Computed values

Y6IrI10 [P-1], (001) surface, ending in I over I and I, from the bulk band edges
functional: HSE06
electron affinity (EA): 3.74 eV

silicon ditelluride (110) [Ibam, No. 72], Te termination above Te and 2 Si, from the bulk band edges
functional: r2SCAN+rVV10
E_vac − E_VBM: 5.15 eV

monoclinic hafnium oxide [P21/c, No. 14], H-Ca pair (H_i–Ca_Hf)
functional: PBE0
remark: the host may rearrange around Ca_Hf–H_i(+1)
(-1/+1) charge transition level above the VBM: 1.28 eV

antimony trisulfide [P21/m, No. 11]
functional: r2SCAN+rVV10
enthalpy of formation: -0.26 eV/atom
expt.: Sb2S3 (Pnma): formation enthalpy -36 kcal/mol (298 K)

m-zirconia, Hf-Cl pair (Hf_Zr–Cl_O)
functional: PBE0
remark: Cl_O–Hf_Zr(+3) has rearranged away from the named sites; the host may rearrange around Cl_O–Hf_Zr(+3)
(+1/+3) charge transition level above the VBM: 0.93 eV

Al4SnSe7 [Pc], Si on Al's site, site 2a at 0 0.06 0, in the growth that favours it most
functional: r2SCAN+rVV10 with HSE06 band edges
remark: further charges may be stable
defect formation energy E^f for a mid-gap Fermi level: 0.59 eV

WSb2O6 [P-1], Sb on W's site, site 2i at 0.27 0.77 -0.0
functional: r2SCAN with HSE06 band edges
remark: further charges may be stable
unpaired-electron count n_unp at a net charge of 0: 1
unpaired-electron count n_unp at a net charge of -1: 0.00

AgPd(SO4)2 [C2/m], (112) surface, ending in O over O, from the bulk band edges
functional: HSE06
E_vac − E_VBM: 8.29 eV

Sc2S2BrCl [Pmm2, No. 25]
functional: r2SCAN+rVV10
minimum Sc–Cl interatomic distance: 2.51 Å
minimum Sc–S interatomic distance: 2.56 Å
minimum Sc–Br interatomic distance: 2.64 Å

2H-AuAlO2 [P63/mmc], (10-11) surface, ending in O (out of AuO) over Al
functional: r2SCAN
work function φ: 6.65 eV

Sn3Zn3Cu6Se4S8 [Cm, No. 8], Al-on-Zn substitution, site at 0.18 0 0.84, multiplicity 2, Wyckoff letter a
functional: r2SCAN with HSE06 band edges
(0/+1) charge transition level above the VBM: 0.92 eV
(0/+1) charge transition level below the CBM: 0.01 eV

In3AsSe6 [P-1, No. 2], In antisite on the As site, growth conditions giving the lowest defect formation energy
functional: r2SCAN+rVV10 with HSE06 band edges
remark: further charges may be stable
defect formation energy at the valence band maximum (q = 0): 0.19 eV
defect formation energy at the valence band maximum (q = -1): 1.82 eV
defect formation energy at the valence band maximum (q = -2): 3.34 eV

InAl4Sb5 [Imm2], In vacancy, in the growth that favours it most
functional: r2SCAN+rVV10 with HSE06 band edges
remark: further charges may be stable
defect formation energy at the valence band maximum (q = +1): 2.29 eV
defect formation energy at the valence band maximum (q = -2): 3.31 eV
defect formation energy at the valence band maximum (q = -3): 4.27 eV

α-YSF [P4/nmm], F on S's site, in the growth that favours it most
functional: r2SCAN with HSE06 band edges
defect formation energy E^f for a mid-gap Fermi level: -0.49 eV

Ge4SeS3 [P-1, No. 2], As-on-Ge substitution, Wyckoff position 2i (0.11, 0.25, 0.12)
functional: HSE06
(-1/+1) charge transition level above the VBM: 0.99 eV
(-1/+1) charge transition level below the CBM: 0.65 eV

ScInB2O6 (10-14) [R-3, No. 148], half a layer of O termination above half a layer of O and ScInB2O2, from the bulk band edges
functional: r2SCAN
electron affinity (EA): 2.74 eV

CdMg2Se3 [Cc, No. 9], hole trapped by its own lattice distortion
functional: r2SCAN+rVV10
remark: no self-trapped carrier was found
E_ST: 0.00 eV

wurtzite GaN [P63mc], O on N's site next to a vacancy of Ga
functional: HSE06
binding energy (Fermi energy at the valence band edge, isolated defects minus complex): 0.45 eV
binding energy (Fermi energy at mid-gap, isolated defects minus complex): 1.92 eV
binding energy (Fermi energy at the conduction band edge, isolated defects minus complex): 2.52 eV
binding energy (neutral defects, isolated defects minus complex): 3.52 eV

Ho2Si4CN6 [P21/c, No. 14], H interstitial
functional: HSE06
remark: 4f levels left out
(-1/+1) charge transition level above the VBM: 2.74 eV
(-1/+1) charge transition level below the CBM: 1.68 eV

gallium phosphide, vacancy-Zn pair (V_Ga–Zn_Ga)
functional: HSE06
remark: Zn_Ga–v_Ga(-1) can rearrange into a lower defect; the host may rearrange around Zn_Ga–v_Ga(-1); Zn_Ga–v_Ga can rearrange into a lower defect; v_Ga can rearrange into a lower defect
binding energy (Zn_Ga^-1 + V_Ga^0 → (Zn_Ga-V_Ga)^-1, isolated defects minus complex): 0.22 eV

wolframite InTaO4 [P2/c], Mg on In's site
functional: r2SCAN with HSE06 band edges
remark: further charges may be stable
(-1/0) charge transition level above the VBM: 1.04 eV
(-1/0) charge transition level below the CBM: 4.26 eV

IrLa2SrO6 (010) [P21/c, No. 14], O termination above O and LaO
functional: r2SCAN
change in distance of the outermost O atoms from the slab midplane on relaxation: -0.46 Å

gadolinium pyrogermanate (010) [C2/m, No. 12], Gd termination above 2 O, from the bulk band edges
functional: HSE06
electron affinity (EA): 0.68 eV

TaSr2N3 [Cmc21, No. 36], C-on-N substitution, site at 0 0.39 0.13, multiplicity 4, Wyckoff letter a
functional: HSE06
(-1/0) charge transition level above the VBM: 1.41 eV
(-1/0) charge transition level below the CBM: 1.87 eV

Bi4Sb3Te (001) [Pm, No. 6], Bi termination above 2 Sb and, on the other side, Bi termination above SbTe
functional: r2SCAN+rVV10
γ_avg: 0.52 J m-2
azimuthally averaged mean surface stress (tensile > 0): 0.5 N/m

Y4Si2O7S3 [I41/amd, No. 141], Zr-on-Y substitution, 16g (0.17, 0.42, 0.88)
functional: r2SCAN with HSE06 band edges
remark: further charges may be stable
unpaired-electron count n_unp at a net charge of +1: 0.00
unpaired-electron count n_unp at a net charge of 0: 1

CoBF5 (001) [C2/c, No. 15], half a layer of Co termination above F, from the bulk band edges
functional: r2SCAN+U
E_vac − E_VBM: 7.93 eV

CaGeN2 [I-42d, No. 122], neutral N-site vacancy, N-rich chemical potentials
functional: r2SCAN
E_form: 2.89 eV

HfBa3F10 [Cmcm, No. 63], Ba antisite on the Hf site, growth conditions giving the lowest defect formation energy
functional: r2SCAN with HSE06 band edges
defect formation energy at the valence band maximum (q = -1): 6.24 eV
defect formation energy at the valence band maximum (q = -2): 8.37 eV

Ag2BeSnS4 [I-4], self-trapped hole
functional: r2SCAN
remark: no self-trapped carrier was found
E_ST: 0.00 eV

Nd2(C2O4)3·6H2O (1-10) [P-1, No. 2], H termination above half a layer of O2H2, H, H, half a layer of O, H, half a layer of O, NdOH (out of NdO2H2), O and CO2
functional: r2SCAN+rVV10
change in distance of the outermost H atoms from the slab midplane on relaxation: 0.23 Å

alpha-Si3N4 [P31c], Ga on Si's site, site 6c at 0.09 0.83 0.29
functional: HSE06
remark: further charges may be stable
zero-phonon line (ZPL) for electron capture at q = 0: 5.35 eV
reorganization energy for electron capture by the q = 0 defect: 0.82 eV
average phonon energy for electron capture in charge state 0: 87 meV
lower limit on the Huang–Rhys factor for electron capture by a center of charge 0: 9.5
classical electron capture barrier ΔE_b (initial charge 0): 6.22 eV
photoluminescence peak energy for radiative recombination of a conduction-band electron with the defect in charge state 0: 4.52 eV